Calculated properties

| compound | space group | system | functional | result | experimental value |
|---|---|---|---|---|---|
| TaMoS4 | - | sheet | RPBE | density of states within about 0.2 eV of the Fermi level 0.436 states/eV per atom | - |
| Al2PAs | P3m1 | +1.2% shear strain between [0001] and [1-100] | DFT-HSE06 | computed smallest direct gap 2.684 eV | - |
| MgZnO2 | P4mm | -1.5% uniaxial strain along [001] | HSE06@PBE | computed band gap 3.91 eV | Mg0.5Zn0.5O (alloy): band gap = 4.5 eV (film) |
| marcasite FeS$_2$ | Pnnm, #58 | +0.8% uniaxial strain along [001] | DFT-PBE | computed band gap 1.03 eV | - |